Crystal, Space group, Method, HSE06 mismatch in average coefficient of linear thermal expansion at 300 K against a target of 17 × 10⁻⁶/K [10⁻⁶/K]
double perovskite La2NaO6Ta, -, derived from first-order quasi-harmonic phonons in HSE06 (with r2SCAN's k-mesh correction), 5.61
chalcopyrite lithium aluminum telluride, -, derived from first-order quasi-harmonic phonons in HSE06 (with r2SCAN's k-mesh correction), 5.82
KAlTe2, I4/mcm, derived from first-order quasi-harmonic phonons in HSE06 (with r2SCAN's k-mesh correction), 13.21